DFT results

Cs2SnI3Cl (#71) was studied in r2SCAN+rVV10, where its electron mass (along b) equals 0.053 m_e and its electron mass (along a) equals 1.2 m_e.
ZnGaPS (#160) was studied in r2SCAN meta-GGA, where its electron mass (in the ab plane) equals 0.43 m_e and its electron mass (along c) equals 0.28 m_e.
Na3SnSi3O9F (#12) was studied in r2SCAN meta-GGA, where its electron mass (at 15° from [10−1]) equals 0.50 m_e, its electron mass (at 13° from [101]) equals 0.55 m_e and its electron mass (along b) equals 0.56 m_e.
Within r2SCAN meta-GGA, NaSrMg2F7 (#74) is found to have an electron mass (along b) of 0.54 m_e, an electron mass (along a) of 0.55 m_e and an electron mass (along c) of 0.56 m_e.
Cs2NpS2Cl2 (#139) was studied in r2SCAN+rVV10, where its electron mass (in the ab plane) equals 1.9 m_e.
Within r2SCAN+U, K3Sr2MoO6 (C2/m) is found to have an electron mass (along a) of 2.9 m_e, an electron mass (normal to the ab plane) of 22 m_e and an electron mass (along b) of 30 m_e.
Within r2SCAN meta-GGA, CaSnSi4O10 (P4/ncc) is found to have an electron mass (in the ab plane) of 0.92 m_e and an electron mass (along c) of 0.84 m_e.
KBeVTe3 (#11) was studied in r2SCAN+rVV10, where its electron mass (at 8° from [101]) equals 2.0 m_e, its electron mass (along b) equals 3.1 m_e and its electron mass (at 10° from [10−1]) equals 4.1 m_e.